r2SCAN predicts that Pt4Rh4Nb (I4/mmm, no. 139) has an EFG tensor eigenvalue V_zz for Nb of -1.55 ×10²¹ V/m², a Nb quadrupolar asymmetry parameter η_Q of 0.00, an unsigned quadrupole coupling constant (QCC) of Nb of 12.0 MHz, a highest Nb NQR frequency of 1.99 MHz, an EFG tensor eigenvalue V_zz for Rh of -1.71 ×10²¹ V/m² and a Rh quadrupolar asymmetry parameter η_Q of 0.24.
r2SCAN predicts that Ru3Ta (P6_3/mmc, no. 194) has a Re(ε) at 633 nm of -2.4 and a dielectric loss factor ε″ at 633 nm wavelength of 38.